When La3Ir3O11 (Pn-3) is calculated with r²SCAN, the mean ε2 of the transitions between bands from 800 to 2500 nm is 8.0, the mean absorption of a small sphere in water from 700 to 1350 nm is 11.0 μm² per μm³ and the mean absorption of a small sphere in water from 400 to 700 nm is 4.4 μm² per μm³.